Calculations on an O atom (bonded to 4 In at 2.16 to 2.39 Å) in amorphous In-Zn oxide (In:Zn = 5:1) (defect-free, quenched sample 4) with DFT (r2SCAN) (remark: such values missed their lab check; a learned potential made the glass) yield a ¹⁷O C_Q of 2.69 MHz and a η (EFG) of 0.69.
Calculations on an O atom (bonded to 1 In and 2 Ga; 2.79 Å from the defect) at an O vacancy (charge +2; the missing O was bonded to 1 In and 2 Ga; nearest metals Ga at 1.9 Å, In at 2.2 Å, Ga at 2.3 Å, Ga at 3.2 Å and Ga at 3.3 Å) in amorphous InGaO_x (In/Ga = 1/5) with LAK on r²SCAN geometries (remark: such values missed their lab check; a learned potential made the glass) yield a ¹⁷O C_Q of 5.62 MHz.
With DFT (r2SCAN), we obtain for an O atom (bonded to 4 In at 2.11 to 2.30 Å) in amorphous In-Zn oxide (In:Zn = 2:1) (defect-free, quenched sample 4) (remark: such values missed their lab check; a learned potential made the glass) a ¹⁷O C_Q of 4.35 MHz and a η (EFG) of 0.42.
Calculations on an O atom (bonded to 2 Ga and 1 Zn at 1.84 to 1.95 Å) in amorphous Ga-Zn oxide (Ga:Zn = 1:1) (defect-free, quenched sample 4) with HSE06 on r²SCAN geometries (remark: such values missed their lab check; a learned potential made the glass) yield a ¹⁷O C_Q of 4.82 MHz.
Calculations on an O atom (bonded to 4 In; to 3 In without the defect; 3.74 Å from the defect) at interstitial H (charge +1; as a hydroxyl; nearest metals In at 2.4 Å, In at 2.6 Å, In at 2.7 Å, In at 2.9 Å and In at 3.0 Å) in amorphous In2O3 with LAK on r²SCAN geometries (remark: such values missed their lab check; a learned potential made the glass) yield a ¹⁷O C_Q of -3.56 MHz.
With DFT (r2SCAN), we obtain for an O atom (bonded to 2 Ga and 1 Zn; 2.62 Å from the defect) at an O vacancy with one H 3.5 Å away (charge -1; as H on metal; the missing O was bonded to 1 Ga and 3 Zn; the metals nearest to the vacant site are Zn at 1.5 Å, Ga at 1.7 Å, Zn at 2.0 Å, In at 3.3 Å and Ga at 3.5 Å) in amorphous indium gallium zinc oxide with an atomic ratio of In:Ga:Zn = 3:2:1 (remark: such values missed their lab check; a learned potential made the glass; metals trap two of the electrons, and in HSE06 such forms are almost never as stable as charge +1) a ¹⁷O C_Q of 4.73 MHz and a η (EFG) of 0.83.
Calculations on an O atom (bonded to 4 In; to 3 In without the defect; 3.74 Å from the defect) at an O vacancy with one H 3.4 Å away (charge -1; as H on metal; the missing O was bonded to 2 In, 1 Ga and 1 Zn; the metals nearest to the vacant site are In at 1.9 Å, In at 1.9 Å, In at 2.5 Å, Zn at 2.5 Å and Ga at 3.3 Å) in amorphous indium gallium zinc oxide with an atomic ratio of In:Ga:Zn = 3:1:1 with HSE06 on r²SCAN geometries (remark: such values missed their lab check; a learned potential made the glass; metals trap two of the electrons, and in HSE06 such forms are almost never as stable as charge +1) yield a ¹⁷O C_Q of -3.14 MHz.
Calculations on an O atom (bonded to 3 Ga; 3.33 Å from the defect) (the lower in coupling of 2 such) at an O vacancy holding one H (charge +1; as H on metal; the missing O was bonded to 3 Ga; nearest metals Ga at 1.8 Å, Ga at 2.1 Å, Ga at 2.4 Å, Ga at 3.2 Å and Ga at 3.5 Å) in non-crystalline Ga2O3 with LAK on r²SCAN geometries (remark: such values missed their lab check; a learned potential made the glass) yield a ¹⁷O C_Q of 4.30 MHz.